{"formula": "Ag2HgPbSe4", "sg": "Pmn21", "xc": "SCAN", "calculated band gap [eV]": 0.0}
{"formula": "C10H12O8", "sg": "No. 2", "case": "under an applied pressure of 1.5 GPa", "xc": "DSH", "calculated band gap [eV]": 6.9}